Computed values

[PBE+D3(BJ)] monoclinic As2Se3 in No. 12: calculated bandgap = 0.51 eV [experiment: As2Se3 (amorphous): optical gap = 1.76 eV (Tauc plot)]
[DFT (PBEsol)] monoclinic CoPt (001) in No. 10, 12.9 Å film: net magnetic moment μ = 1.09 μ_B/atom
[DFT (PBEsol)] L10 CuNi (110) in No. 123, 12.2 Å film: electron work function = 5.02 eV
[DFT (PBE)] tetragonal Au (001) in No. 139, 7.2 Å film (remark: doubtful): DOS near E_F (about ±0.2 eV) = 0.314 states/eV per atom
[DFT (r2SCAN)] BeZn2S2Se in P3m1: calculated lowest direct band-gap energy E_dir = 2.679 eV
[DFT (LDA)] rhombohedral GaAs in No. 166, neutral Ga on the As site, 28-atom cell, As-rich (remark: doubtful: it includes the strain energy of another functional's geometry): defect formation energy = 1.58 eV
[LAK] GaInSb2 in P3m1, (11-20) surface, 6.8 Å film: VBM depth below vacuum = 5.01 eV
[DFT (PBEsol)] Li5Al4 in P-3m1, (10-10) surface, 15.4 Å film: DOS near E_F (about ±0.2 eV) = 0.272 states/eV per atom
[PBE+D3(BJ)] diamond-cubic Ge in Fd-3m, neutral F interstitial, 32-atom cell: DOS near E_F (about ±0.4 eV) = 0.114 states/eV per atom
[DFT (LDA)] trigonal NbVC (11-20) in No. 156, 7.5 Å film: DOS near E_F (about ±0.2 eV) = 0.775 states/eV per atom
[DFT (r2SCAN)] rhombohedral CdZnSe2 (11-20) in No. 160, 16.8 Å film: VBM depth below vacuum = 5.95 eV
[DFT (LDA)] orthorhombic Ni2GeSi (010) in No. 31, 5.4 Å film: electron work function = 4.96 eV
[DFT (PBE)] monoclinic HfZrO4 in No. 7, neutral Li interstitial defect, 24-atom cell: largest displacement magnitude among host-lattice atoms = 0.189 Å
[DFT (r2SCAN)] rhombohedral La2AlGaO6 in No. 148: enthalpy of formation = -3.35 eV/atom
[DFT (PBEsol)] trigonal TiNbC in No. 156: a = 3.057 Å, c lattice constant = 4.896 Å, theoretical density = 6.402 g cm⁻³, average nearest-neighbor distance ⟨d_NN⟩ = 2.134 Å, shortest interatomic contact = 2.116 Å
[DFT (PBEsol)] Ga4AlAs5 in Cm, neutral As vacancy (site 4 of 5), 30-atom cell: average displacement of first-nearest-neighbor atoms away from the defect site = -0.273 Å, largest displacement magnitude among host-lattice atoms = 0.622 Å
[PET-MAD-S 1.6 (machine-learned potential)] rhombohedral Hf2Zr2N3 in No. 160: lowest zone-center optical phonon frequency (negative if imaginary) = 55.22 cm^-1
[PET-OMat-S (machine-learned potential)] tetragonal RhCoPtAl3 in No. 99, neutral Pt on the Co site, 24-atom cell, from the pure elements: defect formation energy = -0.58 eV
[DFT (r2SCAN)] KNbO3 in P4mm, neutral O vacancy (next to 1 Nb), 30-atom cell, from the pure elements: defect formation energy = 6.02 eV
[SevenNet-0 (machine-learned potential)] hexagonal Ag4BC3 in No. 187 (remark: doubtful: the cell and its end members may not have kept one structure): mixing enthalpy with respect to P63/mmc AgB and P63/mmc AgC = -51.40 meV/atom
[DFT (PBE)] orthorhombic HfTiO4 in No. 18, neutral Hf-site vacancy, 24-atom cell, from the pure elements (remark: doubtful: it includes the strain energy of another functional's geometry): defect formation energy = 16.24 eV
[DFT (PBE)] cubic Ag3Pd (111) in No. 221, 4.7 Å film (remark: doubtful): DOS near E_F (about ±0.2 eV) = 0.413 states/eV per atom
[SevenNet-0 (machine-learned potential)] tetragonal RuIrGeSi (110) in No. 99, 6.2 Å film: surface formation energy = 1.11 J/m^2
[DFT (PBEsol)] In3Al2As4Sb in Cm, neutral In vacancy (site 2 of 3), 30-atom cell, from the pure elements: defect formation energy = 2.56 eV